Computed values

Q: What does GGA-PBEsol give for CaIr4Zn8 (space group I4/mmm, #139)?
A: The N(E) within ~0.4 eV of E_F is 0.391 states/eV per atom.

Task: estimate the SOGGA11 result for Al4Ca5 (space group C2/m, #12).
Answer: N(E) within ~0.4 eV of E_F 0.724 states/eV per atom

Task: estimate the HSE result for Mo substituting for Zr (site 1 of 3) in HfZr5N6 (space group P-6m2) (1 in 20).
Answer: N(E) within ~0.4 eV of E_F 0.208 states/eV per atom

Q: What does SCAN+rVV10 give for Hg at the Al position in AgAlZr (space group P6_3/mmc, #194) (site fraction 1/12)?
A: The N(E) within ~0.4 eV of E_F is 0.674 states/eV per atom.

Q: What does r²SCAN give for Ir at the Pt position in Mg2Pt3Sc3 (space group P6_3/mcm, #193) (site fraction 1/12)?
A: The N(E) within ~0.4 eV of E_F is 0.636 states/eV per atom.

Task: estimate the r²SCAN result for Si at the Nb position (next to 5 Au and 9 Nb) in Au2Nb3 (space group I4/mmm, #139) (with 3.7% silicon).
Answer: N(E) within ~0.4 eV of E_F 0.609 states/eV per atom

Q: What does MGGAC give for Cd at the Al position in AlCu4Zr (space group F-43m, #216) (with 25% cadmium)?
A: The N(E) within ~0.4 eV of E_F is 0.451 states/eV per atom.

Task: estimate the HSE12s result for a neutral Pt-on-Ir antisite in Ir2PtRh (space group P4/mmm, #123) (32-atom supercell).
Answer: N(E) within ~0.4 eV of E_F 0.991 states/eV per atom

Task: estimate the r2SCAN+SOC result for a neutral vacancy on the Sr sublattice in Au2Pd3Sr (space group P6/mmm, #191) (36-atom supercell).
Answer: N(E) within ~0.4 eV of E_F 0.625 states/eV per atom

Q: What does LDA give for O at the S position (site 1 of 3) in InS6Ti3 (space group P-3m1, #164) (site fraction 1/24)?
A: The N(E) within ~0.4 eV of E_F is 0.399 states/eV per atom.

Task: estimate the r²SCAN result for a neutral vacancy on the Zn sublattice (site 2 of 3) in ordered SrZn2In0.5Al1.5 (space group P-4m2, #115) (30-atom supercell).
Answer: N(E) within ~0.4 eV of E_F 0.385 states/eV per atom

Q: What does LDA give for In at the Mo position in MoS2Te2Zr (space group P3m1, #156) (site fraction 1/4)?
A: The N(E) within ~0.4 eV of E_F is 0.614 states/eV per atom.